DFT (LDA) gives a (10-10)-oriented PbZnF6 surface [R-3] (4.6 Å slab) a CBM depth below vacuum of 8.5 eV.
hybrid DFT (HSE06) predicts that the (100) surface of In4GaAs5 [I-4] (9.5 Å film) has a CBM depth below vacuum of 3.6 eV.
HSE06+D3 predicts that an isolated sheet of Sc2S2BrI [Pmm2] (1 monolayer) (remark: doubtful) has a CBM depth below vacuum of 3.9 eV.
DFT-PBEsol gives a (010)-oriented BiInS2 surface [C2/m] (7.4 Å slab) a CBM depth below vacuum of 4.6 eV.
DFT (LDA) gives a (100)-oriented ZrHfN2O surface [I4mm] (6.0 Å slab) a CBM depth below vacuum of 2.5 eV.
DFT-PBEsol predicts that the (10-10) face of cesium magnesium bromide (CsMgBr3) [P63/mmc] (6.5 Å slab) has a CBM depth below vacuum of 1.5 eV.
DFT (r2SCAN) gives the (010) surface of Rb2TiBr4I2 [C2/m] (15.0 Å film) a CBM depth below vacuum of 4.8 eV.
DFT (LDA) predicts that a sheet of Sb4SSeTe4 [Cm] (1 layer) (remark: doubtful) has a CBM depth below vacuum of 4.3 eV.